Simulation summary

PET-OMat-S (machine-learned potential) run on ordered AlP0.25As0.25Sb0.5 (space group No. 6) finished: V/N = 25.9 Å³/atom
PBE+D3(BJ) run on MgSnSb2 (space group R3m) finished: V/N = 34.1 Å³/atom
PBEsol run on Na3SbO3 (space group No. 217) finished: V/N = 15.2 Å³/atom
LDA run on CuPt-ordered In0.5Ga0.5Sb finished: V/N = 30.8 Å³/atom